We ran r2SCAN+rVV10 on an S atom (bonded to 3 O and C) of intact adsorbed MeSO3H on bare (0001)-oriented ruthenium surface (surface coverage 0.99 nm⁻²) (remark: at best metastable, as a reacted form is lower) and found that its shortest S–O bond is 1.45 Å, its max. S-O bond distance is 1.56 Å, its bond length d(S-C) is 1.75 Å and its height along the surface normal, measured from the adsorbate-free slab's topmost heavy atom is 2.9 Å.

When As on Si's site next to O on C's site in 4H-SiC (P63mc) (4H polytype, charge +1, on the C site with 4 Si at 1.88 to 1.90 Å and the Si site with 4 C at 1.88 to 1.89 Å, atom: C with 3 Si at 1.85 to 1.90 Å and 1 As at 1.97 Å, 2.0 Å from the defect) is calculated with HSE06 ΔSCF on r2SCAN geometries (remark: such values missed their lab check), the C 1s binding energy shift with respect to the corresponding site in the pristine bulk is 0.60 eV and the C 1s BE shift referenced to the mean over C sites in the pristine host is 0.57 eV.